Simulation summary

Calculations on an α-In2Se3-type monolayer of In2S3 in its polar form (the polar form is taken with its fourfold metal below and sixfold above, in an applied vertical field D/ε0, positive upward, atoms held fixed, steps are vacuum above minus below, without the applied field's own drop) with LDA (remark: not checked against measurements) yield a potential step under an external out-of-plane electric field of -2 V/nm of -3088.4 mV, a potential step under an external out-of-plane electric field of -1 V/nm of -2310.0 mV, a potential step under an external out-of-plane electric field of -0.4 V/nm of -1842.7 mV, a potential step under an external out-of-plane electric field of 0 V/nm of -1531.1 mV, a potential step under an external out-of-plane electric field of 0.4 V/nm of -1219.4 mV and a potential step under an external out-of-plane electric field of 1 V/nm of -751.7 mV.
Calculations on a parallel bilayer of MoSe2 on WSe2 in AbA CaC stacking (sites lettered from the bottom, anions in capitals, strained to a common lattice, in an applied vertical field D/ε0, positive upward, atoms held fixed, steps are vacuum above minus below, without the applied field's own drop) with LDA (remark: not checked against measurements) yield a potential step under an external out-of-plane electric field of -2 V/nm of -2226.4 mV, a potential step under an external out-of-plane electric field of -1 V/nm of -1101.8 mV, a potential step under an external out-of-plane electric field of -0.4 V/nm of -426.9 mV, a potential step under an external out-of-plane electric field of 0 V/nm of 22.7 mV, a potential step under an external out-of-plane electric field of 0.4 V/nm of 472.4 mV and a potential step under an external out-of-plane electric field of 1 V/nm of 1147.0 mV.
Calculations on 3-layer WSe2 with AbA CaC AbA stacking (anions in capital letters, lowest plane first, field D/ε0 applied along the stacking axis, positive bottom to top, atoms not allowed to move, steps give the vacuum over the slab relative to that under it, omitting the drop the field alone would produce) with r2SCAN+rVV10 (remark: not checked against measurements) yield a potential step under an external out-of-plane electric field of -2 V/nm of -3327.3 mV, a potential step under an external out-of-plane electric field of -1 V/nm of -1663.3 mV, a potential step under an external out-of-plane electric field of -0.4 V/nm of -665.3 mV, a potential step under an external out-of-plane electric field of 0 V/nm of 0.0 mV, a potential step under an external out-of-plane electric field of 0.4 V/nm of 665.3 mV and a potential step under an external out-of-plane electric field of 1 V/nm of 1663.3 mV.